First-principles data

a near-interface S vacancy complexed with 2 H atoms at a-SiO<sub>2</sub>/monolayer MoS<sub>2</sub> (at a depth of 1.5 Å in single-layer MoS<sub>2</sub> from interface 1) was studied in r²SCAN+rVV10 (remark: one site in one model; a broken-symmetry spin state; not checked against measurements), where its binding energy (positive if bound) relative to 2 separate atoms of interstitial H 0.4 Å into the monolayer MoS2 (Fermi level at the CBM of monolayer MoS2) equals 3.07 eV.